Calculated properties

Q: What does r²SCAN+rVV10 give for La6PTe5 (C2/m)?
A: The ħω_p is 2.94 eV, the √⟨v_F²⟩ is 4.47 ×10⁵ m/s, the resistivity–mean free path product (ρλ) is 26.5 ×10⁻¹⁶ Ω m², the min. plasma freq. is 2.63 eV, the ω_p,max is 3.15 eV and the product of bulk resistivity and mean free path (ρ_0λ) along the optimal axis is 23.6 ×10⁻¹⁶ Ω m².

Q: What does r²SCAN+rVV10 give for Ba3AsAt2 (C2/m)?
A: The ħω_p is 2.60 eV, the √⟨v_F²⟩ is 4.90 ×10⁵ m/s, the resistivity–mean free path product (ρλ) is 36.7 ×10⁻¹⁶ Ω m², the min. plasma freq. is 2.37 eV, the ω_p,max is 2.74 eV and the product of bulk resistivity and mean free path (ρ_0λ) along the optimal axis is 34.1 ×10⁻¹⁶ Ω m².

Task: estimate the r²SCAN result for Y3Mg3AgAl2 (P-62m).
Answer: ħω_p 3.03 eV, √⟨v_F²⟩ 4.52 ×10⁵ m/s, resistivity–mean free path product (ρλ) 26.2 ×10⁻¹⁶ Ω m², min. plasma freq. 1.88 eV, ω_p,max 4.52 eV and product of bulk resistivity and mean free path (ρ_0λ) along the optimal axis 11.5 ×10⁻¹⁶ Ω m²

Q: What does r²SCAN give for CaPd2Zn2 (I4/mmm)?
A: The ħω_p is 5.28 eV, the √⟨v_F²⟩ is 7.96 ×10⁵ m/s, the resistivity–mean free path product (ρλ) is 15.0 ×10⁻¹⁶ Ω m², the min. plasma freq. is 4.39 eV, the ω_p,max is 5.68 eV and the product of bulk resistivity and mean free path (ρ_0λ) along the optimal axis is 13.4 ×10⁻¹⁶ Ω m².

Task: estimate the r²SCAN result for Y2ScIn2 (P4/mbm).
Answer: ħω_p 1.86 eV, √⟨v_F²⟩ 2.24 ×10⁵ m/s, resistivity–mean free path product (ρλ) 34.2 ×10⁻¹⁶ Ω m², min. plasma freq. 1.53 eV, ω_p,max 2.39 eV and product of bulk resistivity and mean free path (ρ_0λ) along the optimal axis 20.0 ×10⁻¹⁶ Ω m²

Task: estimate the r²SCAN+rVV10 result for NaCl-type TbBi.
Answer: ħω_p 2.43 eV, √⟨v_F²⟩ 7.72 ×10⁵ m/s and resistivity–mean free path product (ρλ) 66.0 ×10⁻¹⁶ Ω m²

Task: estimate the r²SCAN result for Sc2Ni (C2/m).
Answer: ħω_p 2.61 eV, √⟨v_F²⟩ 2.64 ×10⁵ m/s, resistivity–mean free path product (ρλ) 20.6 ×10⁻¹⁶ Ω m², min. plasma freq. 1.77 eV, ω_p,max 3.37 eV and product of bulk resistivity and mean free path (ρ_0λ) along the optimal axis 13.2 ×10⁻¹⁶ Ω m²

Task: estimate the r²SCAN+rVV10 result for Tl2ScPaSe4 (P2/m).
Answer: ħω_p 1.07 eV, √⟨v_F²⟩ 1.73 ×10⁵ m/s, resistivity–mean free path product (ρλ) 78.8 ×10⁻¹⁶ Ω m², min. plasma freq. 0.94 eV, ω_p,max 1.16 eV and product of bulk resistivity and mean free path (ρ_0λ) along the optimal axis 69.1 ×10⁻¹⁶ Ω m²

Task: estimate the r²SCAN result for TiP2 (I4/mcm).
Answer: ħω_p 2.98 eV, √⟨v_F²⟩ 5.65 ×10⁵ m/s, resistivity–mean free path product (ρλ) 31.4 ×10⁻¹⁶ Ω m², min. plasma freq. 2.64 eV, ω_p,max 3.57 eV and product of bulk resistivity and mean free path (ρ_0λ) along the optimal axis 22.1 ×10⁻¹⁶ Ω m²

Task: estimate the r²SCAN result for La2Ni3Al5 (Ibam).
Answer: ħω_p 2.36 eV, √⟨v_F²⟩ 3.26 ×10⁵ m/s, resistivity–mean free path product (ρλ) 31.4 ×10⁻¹⁶ Ω m², min. plasma freq. 1.76 eV, ω_p,max 2.97 eV and product of bulk resistivity and mean free path (ρ_0λ) along the optimal axis 21.1 ×10⁻¹⁶ Ω m²

Q: What does r²SCAN give for ZrPd2Au2 (C2/m)?
A: The ħω_p is 4.02 eV, the √⟨v_F²⟩ is 4.98 ×10⁵ m/s, the resistivity–mean free path product (ρλ) is 15.7 ×10⁻¹⁶ Ω m², the min. plasma freq. is 3.55 eV, the ω_p,max is 4.49 eV and the product of bulk resistivity and mean free path (ρ_0λ) along the optimal axis is 12.0 ×10⁻¹⁶ Ω m².

Q: What does r²SCAN+rVV10 give for CaGeBi (Cmcm)?
A: The ħω_p is 3.96 eV, the √⟨v_F²⟩ is 6.63 ×10⁵ m/s, the resistivity–mean free path product (ρλ) is 22.4 ×10⁻¹⁶ Ω m², the min. plasma freq. is 3.33 eV, the ω_p,max is 4.58 eV and the product of bulk resistivity and mean free path (ρ_0λ) along the optimal axis is 16.6 ×10⁻¹⁶ Ω m².